At the r2SCAN meta-GGA level, the (110) surface of NiAl5 (P4/mmm) (7.9 Å film) shows a surface formation energy of 1.30 J/m2.